First-principles data

Task: estimate the DD-r²SCANH result for Cu2Ga2SeTe3 (C2, monoclinic) (-3.6% biaxial strain in (001), no Poisson relaxation).
Answer: calculated E_gap 1.48 eV

Task: estimate the r2SCAN meta-GGA result for Na2HPS4 (Cm, monoclinic).
Answer: CBM effective mass 0.94 mₑ

Q: What does SG4 give for TiGeO4 (I-4m2) (-2.4% biaxial strain in the (110) plane)?
A: The frequency of the lowest Γ-point optical mode (negative values denote imaginary frequencies) is 175.4 cm⁻¹, the average high-frequency dielectric constant is 5.289 and the n_avg (long-wavelength limit, mean over directions) is 2.300.

Q: What does PBE0 give for GaSbSSe3 (P1)?
A: The cell volume per atom is 30.0 Å3/atom.

Task: estimate the DFT (PBEsol) result for Cs2SnCl2I2 (I4/mmm, tetragonal).
Answer: C13 5.07 GPa, C33 26.10 GPa, C44 2.52 GPa, Poisson's ratio (Hill) 0.318, longitudinal sound speed in the polycrystalline material 2.432 km s⁻¹ and polycrystalline shear wave velocity 1.258 km s⁻¹

Task: estimate the DFT (PBEsol) result for Sc3InS (Pm-3m) (remark: without LO-TO splitting).
Answer: highest-frequency Γ mode without LO–TO splitting 528 cm⁻¹

Q: What does r2SCAN meta-GGA give for Hf6Mn3Ni2Ir (Immm, orthorhombic)?
A: The mean density of states in a window of roughly ±0.4 eV centred on EF is 0.639 states/eV per atom, the ω_max(Γ) of the simulation cell is 229.1 cm⁻¹ and the energy relative to the composition-weighted average of Hf2MnIr and Hf2MnNi in their Fm-3m forms is 9.313 meV/atom.

Task: estimate the PET-OMAD-S (machine-learned potential) result for Y6Ge3Se2S (C2/m, monoclinic).
Answer: polycrystalline shear wave velocity 2.788 km s⁻¹ and Debye temperature from elastic constants 321.3 K

Task: estimate the MACE-MPA-0 (machine-learned potential) result for MnFeAl2 (P4/mmm, tetragonal) (biaxial ε∥ = +1%, (100) plane).
Answer: frequency of the lowest Γ-point optical mode (negative values denote imaginary frequencies) 178.5 cm⁻¹

Task: estimate the DFT (PBEsol) result for Co2NiAl (P4/mmm) (-2% uniaxial strain along [110]).
Answer: cell volume per atom 10.9 Å3/atom

Q: What does MS-B86bl give for KZn2BO3Cl2 (R32, rhombohedral)?
A: The formation energy is -1.76 eV/atom.

Task: estimate the DD-r²SCANH result for Li6Au2IBr3 (C2).
Answer: calculated E_gap 3.50 eV